Simulation summary

Q: What does DFT-HSE06 give for an Ir atom occupying a Ga lattice site in β-gallium sesquioxide (space group C2/m) (charge +2, spin 1, on the Ga site with 6 O at a mean 2.00 Å, about Cs symmetry, nucleus: Ga with 4 O at 1.81 to 1.94 Å, 3.39 Å from the atom with the most spin) (remark: the isotropic part lacks core polarization)?
A: The gallium-69 hyperfine parameter along the principal axis of weakest coupling is 3.79 MHz, the ⁶⁹Ga principal hyperfine coupling constant (second largest in magnitude) is 3.83 MHz and the gallium-69 hyperfine parameter along the principal axis of strongest coupling is 9.60 MHz.